Task: estimate the LAK on r²SCAN geometries result for an In atom (bonded to 5 O at 2.09 to 2.41 Å) in amorphous InGaZnO4 (defect-free, quenched sample 6) (remark: such values missed their lab check, which had only other elements; a learned potential made the glass).
Answer: ¹¹⁵In C_Q -238 MHz